formula & system & method & remark & change in apparent activation energy relative to the clean surface, both measured from the gas phase [eV] \\
\hline
the reaction MoOCl4* + B* → MoOCl3* + BCl* on Mo(110) precovered with 23.2 B per nm² & 1.12 nm² cell & RPBE//rev-vdW-DF2 & the barrier may be too high, as the path starts above the reactants' lowest state; the clean surface was searched harder than the layer; DFT didn't follow the whole path; it binds differently on the clean surface & 3.07 \\